Calculated properties

a-Ta-Ti-Nb-O (cation ratio Ta:Ti:Nb = 50:42:8) by r2SCAN with HSE06's shift (remark: a learned potential made the glass) -> calculated Tauc gap 4.24 eV, index of refraction at 633 nm 2.213
a-Bi-Ta-Zr-O (cation ratio Bi:Ta:Zr = 37:34:29) by r2SCAN+rVV10 (remark: a learned potential made the glass) -> mass density 7.677 g cm⁻³, Young modulus 88.4 GPa, average number of nearest neighbors per cation 5.94, mean bond length 2.148 Å, energy of formation -2.70 eV/atom
a-Sb2Se3 by r2SCAN with HSE06's shift (remark: a learned potential made the glass) -> index of refraction at 1550 nm 3.302
a-Zr31.6La2.7O62.4N3.3 by r2SCAN with HSE06's shift (remark: a learned potential made the glass) -> calculated Tauc gap 4.29 eV, index of refraction at 633 nm 2.220
amorphous Si61K30Na9 oxide by r2SCAN with HSE06's shift (remark: a learned potential made the glass) -> calculated Tauc gap 5.72 eV, index of refraction at 633 nm 1.476
amorphous Co-P-Fe alloy (21 at.% P and 20 at.% Fe, balance Co) by DFT (r2SCAN) (remark: a learned potential made the glass) -> mass density 7.813 g cm⁻³, average atomic coordination 12.1, mean bond length 2.503 Å, energy of formation -0.135 eV/atom
a-Si33.2Mg2.9O53N10.9 by DFT (r2SCAN) (remark: a learned potential made the glass) -> static dielectric constant ε0 4.93
a-Ta-Bi-O (cation ratio Ta:Bi = 75:25) by r2SCAN+rVV10 (remark: a learned potential made the glass) -> mass density 7.891 g cm⁻³, Young modulus 75.9 GPa, average number of nearest neighbors per cation 5.67, mean bond length 2.048 Å, energy of formation -2.71 eV/atom
a-Si-P-O (cation ratio Si:P = 87:13) by r2SCAN with HSE06's shift (remark: a learned potential made the glass) -> calculated Tauc gap 7.91 eV, index of refraction at 633 nm 1.477
a-S-Sb-Ge (19 at.% Sb and 15 at.% Ge, balance S) by a learned potential -> mass density 3.225 g cm⁻³, number density 35.19 atoms/nm³
a-Si33.1Al7.3O25.1N34.6 by r2SCAN+rVV10 (remark: a learned potential made the glass) -> mass density 2.888 g cm⁻³, Young modulus 187 GPa, average number of nearest neighbors per cation 4.05, mean bond length 1.730 Å, energy of formation -1.82 eV/atom
a-Al-La-Nb-O (cation ratio Al:La:Nb = 61:27:12) by r2SCAN with HSE06's shift (remark: a learned potential made the glass) -> calculated Tauc gap 4.67 eV, index of refraction at 633 nm 1.884
a-As-Te-Sb-Sn (30 at.% Te, 12 at.% Sb and 8 at.% Sn, balance As) by r2SCAN with HSE06's shift (remark: a learned potential made the glass; this method failed a lab check: Tauc gap, between like materials) -> calculated Tauc gap 0.489 eV
a-Si29La7.2O53.6N10.2 by DFT (r2SCAN) (remark: a learned potential made the glass) -> ΔEf -2.733 eV/atom
amorphous W-B-Ni alloy (39 at.% B and 11 at.% Ni, balance W) by DFT (r2SCAN) (remark: a learned potential made the glass) -> mass density 14.74 g cm⁻³, average atomic coordination 11.3, mean bond length 2.530 Å, energy of formation 0.000846 eV/atom
a-Se-Te-Sn (44 at.% Te and 11 at.% Sn, balance Se) by DFT (r2SCAN) (remark: a learned potential made the glass) -> static dielectric constant ε0 20.4
a-IZO (Zn:In = 55:45) by r2SCAN with HSE06's shift (remark: a learned potential made the glass) -> index of refraction at 633 nm 2.150
a-Si-B-Ge-O (cation ratio Si:B:Ge = 58:24:18) by r2SCAN+rVV10 (remark: a learned potential made the glass) -> mass density 2.467 g cm⁻³, Young modulus 49.5 GPa, average number of nearest neighbors per cation 3.75, mean bond length 1.596 Å, energy of formation -2.63 eV/atom
amorphous Si66Al34 oxynitride with 40% N by r2SCAN with HSE06's shift (remark: a learned potential made the glass) -> calculated Tauc gap 5.16 eV, index of refraction at 633 nm 1.760
a-As-Te-Se-Ge (30 at.% Te, 20 at.% Se and 5 at.% Ge, balance As) by r2SCAN with HSE06's shift (remark: a learned potential made the glass; this method failed a lab check: Tauc gap, between like materials) -> calculated Tauc gap 1.00 eV
amorphous Al50Si50 oxide by DFT (r2SCAN) (remark: a learned potential made the glass) -> ΔEf -2.982 eV/atom
amorphous Si62Na29B9 oxide by r2SCAN+rVV10 (remark: a learned potential made the glass) -> mean bond length 1.872 Å, energy of formation -2.78 eV/atom
amorphous Sb28Ge20Se47Te5 by r2SCAN+rVV10 (remark: a learned potential made the glass) -> mass density 5.117 g cm⁻³, Young modulus 22.7 GPa, average atomic coordination 2.74, mean bond length 2.600 Å, energy of formation -0.120 eV/atom
a-Se-Te-Ag (13 at.% Te and 5 at.% Ag, balance Se) by r2SCAN with HSE06's shift (remark: a learned potential made the glass) -> index of refraction at 1550 nm 3.299